V₅MoMn₄(101) surface (space group P4/mmm, #123) (11.3 Å thick layer) was studied in AM05, where its vacuum work function equals 3.51 eV.